DFT-r2SCAN gives Pb₂In₂RbCs in P4mm, no. 99 (remark: metallic, and in good metals electrons carry most of the heat) a bulk over shear modulus of 1.88, a longitudinal sound speed of 2.07 km/s, a transverse sound speed of 1.16 km/s, a mean sound speed of 1.29 km/s, a Debye temperature of 113 K and a minimum lattice thermal conductivity of 0.21 W/(m K). r2SCAN+rVV10 predicts that SnTeSe in Pnma has a band centre from the Fermi level (filled shells, Te 5p) of -3.07 eV, an electrons per atom (filled shells, Se 4p) of 4.5 and a band centre from the Fermi level (filled shells, Se 4p) of -3.28 eV.